DD-RSH-CAM gives aluminum substituting for indium in zinc-blende indium phosphide a nearest-neighbour Al–P distance, charge state 0 of 2.40 Å and a magnitude of the Al displacement from its lattice site for defect charge 0 of 0.03 Å.
r2SCAN meta-GGA gives aluminum substituting for boron in zinc-blende boron phosphide (space group No. 216) a nearest-neighbour Al–P distance, charge state 0 of 2.17 Å and a magnitude of the Al displacement from its lattice site for defect charge 0 of 0.01 Å.